Calculated properties

| formula | symmetry | method | net magnetization [Bohr magnetons per atom] |
|---|---|---|---|
| ordered MgGeAs$_{0.5}$P$_{1.5}$ | C2, No. 5 | HSE06 | 0.0 |